{"compound": "CrSi2Zr2", "space_group": "P4/mbm", "system": "u: 5.9, j: 0.82, double counting: fixed, bands: r2scan, kelvin: 600", "method": "r²SCAN+DMFT at 600 K with U = 5.9 eV, J = 0.82 eV and a fixed double counting, paramagnetic", "paramagnet's gap by DMFT [eV]": 0.0, "paramagnet's largest lasting local moment along one axis by DMFT [μB]": 2.14, "largest instantaneous local moment along one axis by DMFT [μB]": 2.88}
{"compound": "CN4V2", "space_group": "Cmc21", "method": "DFT-r2SCAN", "bulk modulus [GPa]": 62}
{"compound": "Fe10Ni7O24", "space_group": "C2/m", "method": "DFT-r2SCAN", "magnetic moment [μB per atom]": 0.00}
{"compound": "Fe2O3", "space_group": "C2/m", "method": "r²SCAN+U+rVV10", "magnetic moment [μB per atom]": 0.00, "lab value": "Fe2O3 (γ (maghemite)): saturation moment per atom = 0.478 μB"}
{"compound": "AsBaFe3O7", "space_group": "R-3m", "method": "r²SCAN+U", "bulk modulus [GPa]": 59}
{"compound": "Al2Fe2Si3", "space_group": "P42", "method": "DFT-r2SCAN", "formation energy [eV per atom]": -0.17}
{"compound": "CrO4Os", "space_group": "P21212", "method": "DFT-r2SCAN", "density [g/cm³]": 8.33, "cohesive energy [eV/atom]": 5.50}
{"compound": "CoLa2O6Sr", "space_group": "C2/m", "method": "r²SCAN+U", "formation energy [eV per atom]": -2.74}
{"compound": "Mn2AlO2F3", "space_group": "Pc", "method": "r²SCAN+U", "density [g/cm³]": 4.01, "energy above competing phases [meV/atom]": 71}
{"compound": "MoN6Tc2Zn2", "space_group": "Cm", "method": "DFT-r2SCAN", "bulk modulus [GPa]": 236}
{"compound": "Si3As2Se3", "space_group": "Cmc21", "method": "r²SCAN+rVV10", "calculated band gap [eV]": 1.46}
{"compound": "CsS2Ti", "space_group": "I-4m2", "method": "DFT-HSE06", "remark": "the magnetic order is undecided", "largest atomic moment [μB]": 0.82, "magnetisation [T]": 0.10, "lead of parallel spins over the best other order [meV per magnetic atom]": 0.0}
{"compound": "MoNb2O6", "space_group": "P42nm", "method": "DFT-r2SCAN", "calculated least direct gap [eV]": 0.46}
{"compound": "Co4Fe8V3O18(PO4)3", "space_group": "C2", "method": "r²SCAN+U", "volume [Å³ per atom]": 11.6}
{"compound": "LaPd6Si3", "space_group": "P21/m", "method": "DFT-r2SCAN", "density [g/cm³]": 8.76, "energy above competing phases [meV/atom]": 28, "cohesive energy [eV/atom]": 5.04, "states at Fermi level [per eV per atom]": 0.42}
{"compound": "AsIrO5", "space_group": "P-1", "method": "r²SCAN+rVV10", "volume [Å³ per atom]": 13.5}